crystal	space group	system	theory	remark	result
B11 TiAu	P4/nmm	-	DFT (r2SCAN)	without LO-TO splitting	top zone-centre optical mode 287 cm-1
monoclinic Au2 F8 Ni1	C2/m	-	LDA+U+SOC	-	magnetic moment per atom 0.18 μB per atom
hexagonal scandium disilicide	P6/mmm	with the lattice vectors of YSi2	DFT (PBEsol)	without LO-TO splitting	top zone-centre optical mode 410 cm-1
orthorhombic Ga1 In3 N3 Sb1	Pmm2	-	mTASK	-	DOS within ~0.2 eV of EF 0.115 states/eV per atom